Simulation summary

[DFT (PBEsol)] polar orthorhombic (Pca21) ZrO2 with Lu on 6.25% of the cation sites and compensating vacancies on 1.56% of the O sites, (001) film at -2% biaxial strain, one quasi-random Zr30Lu2O63 cell, uniform polarization reversal with oxygen crossing the cation planes, through Pbcm (remark: not checked against measurements): energy barrier for polarization reversal = 122.9 meV per formula unit, end-point energy difference of the switching path (final minus initial) at fixed dopant arrangement = 1.6 meV per formula unit, Psp (half the switching charge along c) = 65.5 μC/cm²
[DFT (r2SCAN)] wurtzite Al0.67Sc0.33N with Zn on 8.33% of the cation sites and Hf on 8.33% of the cation sites, stress-free, one quasi-random Al24Sc16Hf4Zn4N48 cell, lowest unconstrained path found for polarization reversal in 48 formula units (remark: not checked against measurements): energy barrier for polarization reversal = 45.8 meV per formula unit
[DFT-LDA] polar o-phase HfO2 (Pca21, No. 29) with anion-site fractions of 1.56% N and 1.56% H, stress: 0, cell: Hf32O62NH, polarization switching: homogeneous, path: via tetragonal (remark: not checked against measurements): energy barrier for polarization reversal = 74.2 meV per formula unit, end-point energy difference of the switching path (final minus initial) at fixed dopant arrangement = 3.3 meV per formula unit, Psp (half the switching charge along c) = 55.4 μC/cm²
[DFT (r2SCAN)] polar orthorhombic Hf0.5Zr0.5O2 with Sn substituting for 6.25% of the cations, Hf15Zr15Sn2O64 SQS (one configuration), (001) film strained biaxially by -2%, collective polarization reversal, o-t-o path (remark: not checked against measurements): energy barrier for polarization reversal = 67.6 meV per formula unit, end-point energy difference of the switching path (final minus initial) at fixed dopant arrangement = 1.1 meV per formula unit, Psp (half the switching charge along c) = 57.5 μC/cm²
[r2SCAN+rVV10] wz-ZnO with a cation-site Mn concentration of 8.33%, fully relaxed, one Zn44Mn4O48 SQS, uniform switching through the layered hexagonal (P6_3/mmc) structure (remark: not checked against measurements; a structure has almost no gap, so the k-mesh may be too coarse): energy barrier for polarization reversal = 98.9 meV per formula unit, end-point energy difference of the switching path (final minus initial) at fixed dopant arrangement = 0.0 meV per formula unit
[DFT (r2SCAN)] wz-AlN:Mg,Sn with 8.33% Mg and 8.33% Sn as percentages of all cation sites, stress-free, one Al40Mg4Sn4N48 SQS, most favourable unconstrained ferroelectric reversal path identified in a cell of 48 f.u. (remark: not checked against measurements): energy barrier for polarization reversal = 83.2 meV per formula unit
[DFT (r2SCAN)] vacancy-compensated Gd-doped Pca2₁ Hf0.5Zr0.5O2, Gd on 12.5% of cation sites and vacancies on 3.12% of O sites, biaxially strained (0%) (001) film, single Hf14Zr14Gd4O62 SQS, coherent polarization reversal, O-crossing path through Pbcm (cation planes traversed) (remark: not checked against measurements): energy barrier for polarization reversal = 173.4 meV per formula unit, end-point energy difference of the switching path (final minus initial) at fixed dopant arrangement = 27.2 meV per formula unit, Psp (half the switching charge along c) = 70.0 μC/cm²
[r2SCAN+rVV10] wz-AlN:Ca,Hf with 16.7% Ca and 16.7% Hf as percentages of all cation sites, (0001) thin film, -3% epitaxial strain, one Al32Ca8Hf8N48 SQS supercell, lowest unconstrained path found for ferroelectric switching of 48 f.u. (remark: not checked against measurements): energy barrier for polarization reversal = 60.2 meV per formula unit
[r2SCAN+rVV10] polar orthorhombic (Pca21) HfO2 with Y on 12.5% of the cation sites and compensating vacancies on 3.12% of the O sites, (111) film at +2% biaxial strain, one quasi-random Hf28Y4O62 cell, uniform polarization reversal through the tetragonal structure (remark: not checked against measurements): energy barrier for polarization reversal = 34.5 meV per formula unit, end-point energy difference of the switching path (final minus initial) at fixed dopant arrangement = 29.7 meV per formula unit, Psp (half the switching charge along c) = 36.3 μC/cm², Ps (⊥ film plane) = 20.5 μC/cm²
[DFT (PBEsol)] wz-AlN:Ga,Lu with 4.17% Ga and 4.17% Lu as percentages of all cation sites, stress-free, one Al44Ga2Lu2N48 SQS, most favourable unconstrained ferroelectric reversal path identified in a cell of 48 f.u. (remark: not checked against measurements): energy barrier for polarization reversal = 86.1 meV per formula unit
[HSE06 on r2SCAN+rVV10 geometries] polar orthorhombic (space group No. 29) HfO2 co-substituted with Y (6.25% of cation sites) and Gd (6.25% of cation sites) plus compensating O-site vacancies (3.12% of O sites), stress-free, one Hf28Y2Gd2O62 SQS, most favourable unconstrained ferroelectric reversal path identified in a cell of 32 f.u. (remark: not checked against measurements): energy barrier for polarization reversal = 34.6 meV per formula unit
[DFT (r2SCAN)] polar orthorhombic (Pca21) ZrO2, (101) film, in-plane biaxial strain +1%, best (lowest) unconstrained path found for reversing P in 32 f.u. (remark: not checked against measurements; its saddle is one of uniform reversal): energy barrier for polarization reversal = 35.5 meV per formula unit
[r2SCAN+rVV10] O-deficient orthorhombic Pca2_1 Hf0.5Zr0.5O2 with uncompensated vacancies on 1.56% of the O sites, (001) thin film, 0% epitaxial strain, one Hf16Zr16O63 SQS supercell, lowest unconstrained path found for ferroelectric switching of 32 f.u. (remark: not checked against measurements; a path that begins at a vacancy wasn't tried): energy barrier for polarization reversal = 35.8 meV per formula unit
[HSE06 on r2SCAN+rVV10 geometries] N-doped Pca2₁ HfO2 with N substituting on 3.12% of the anion sublattice and compensating O vacancies on 1.56% of O sites, (001) film, 0% biaxial, Hf32O61N2 cell, coherent reversal (tetragonal pathway) (remark: not checked against measurements): energy barrier for polarization reversal = 71.3 meV per formula unit
[r2SCAN+rVV10] polar orthorhombic (Pca21) HfO2 with Sc on 6.25% of the cation sites and V on 6.25% of the cation sites, stress-free, one quasi-random Hf28Sc2V2O64 cell, lowest unconstrained path found for polarization reversal in 32 formula units (remark: not checked against measurements): energy barrier for polarization reversal = 27.9 meV per formula unit
[HSE06 on r2SCAN+rVV10 geometries] wurtzite AlN with Zn on 8.33% of the cation sites and Ti on 8.33% of the cation sites, (0001) film at +3% biaxial strain, one quasi-random Al40Zn4Ti4N48 cell, lowest unconstrained path found for polarization reversal in 48 formula units (remark: not checked against measurements): energy barrier for polarization reversal = 66.0 meV per formula unit
[HSE06 on r2SCAN+rVV10 geometries] wz-ZnO with a cation-site Ca concentration of 8.33%, (0001) thin film, +3% epitaxial strain, one Zn44Ca4O48 SQS supercell, lowest unconstrained path found for ferroelectric switching of 48 f.u. (remark: not checked against measurements): energy barrier for polarization reversal = 40.5 meV per formula unit
[DFT (PBEsol)] polar Pca2₁ ZrO2 with cation-site fractions of 9.38% Y and 9.38% V, zero stress, single Zr26Y3V3O64 SQS, homogeneous polarization switching via the tetragonal phase (remark: not checked against measurements; the polar phase is strongly distorted): energy barrier for polarization reversal = 20.2 meV per formula unit, end-point energy difference of the switching path (final minus initial) at fixed dopant arrangement = 9.6 meV per formula unit, Psp (half the switching charge along c) = 39.5 μC/cm²
[HSE06 on r2SCAN+rVV10 geometries] polar Pca2₁ ZrO2 with cation-site fractions of 3.12% Ba and 3.12% Mo, stress-free, one Zr30BaMoO64 SQS, most favourable unconstrained ferroelectric reversal path identified in a cell of 32 f.u. (remark: not checked against measurements): energy barrier for polarization reversal = 6.1 meV per formula unit
[DFT-LDA] wz-GaN:Ca,Hf with 16.7% Ca and 16.7% Hf as percentages of all cation sites, (0001) thin film, +2% epitaxial strain, one Ga32Ca8Hf8N48 SQS supercell, lowest unconstrained path found for ferroelectric switching of 48 f.u. (remark: not checked against measurements): energy barrier for polarization reversal = 60.4 meV per formula unit
[DFT-LDA] polar orthorhombic Hf0.75Zr0.25O2 with Ti substituting for 3.12% of the cations, zero stress, single Hf23Zr8TiO64 SQS, homogeneous polarization switching via the tetragonal phase (remark: not checked against measurements): energy barrier for polarization reversal = 63.0 meV per formula unit, end-point energy difference of the switching path (final minus initial) at fixed dopant arrangement = -0.6 meV per formula unit, Psp (half the switching charge along c) = 57.1 μC/cm²
[r2SCAN+rVV10] wz-AlN:Ga,Y with 4.17% Ga and 4.17% Y as percentages of all cation sites, stress-free, one Al44Ga2Y2N48 SQS, most favourable unconstrained ferroelectric reversal path identified in a cell of 48 f.u. (remark: not checked against measurements): energy barrier for polarization reversal = 86.1 meV per formula unit
[DFT (PBEsol)] polar orthorhombic (Pca21) ZrO2 with Er on 6.25% of the cation sites and compensating vacancies on 1.56% of the O sites, (001) film at -2% biaxial strain, one quasi-random Zr30Er2O63 cell, lowest unconstrained path found for polarization reversal in 32 formula units (remark: not checked against measurements): energy barrier for polarization reversal = 23.2 meV per formula unit
[DFT-LDA] polar orthorhombic (Pca21) HfO2 with Gd on 6.25% of the cation sites and F on 3.12% of the anion sites, stress-free, one quasi-random Hf30Gd2O62F2 cell, uniform polarization reversal through the tetragonal structure (remark: not checked against measurements; the tetragonal structure is distorted): energy barrier for polarization reversal = 68.0 meV per formula unit, end-point energy difference of the switching path (final minus initial) at fixed dopant arrangement = 5.3 meV per formula unit, Psp (half the switching charge along c) = 52.5 μC/cm²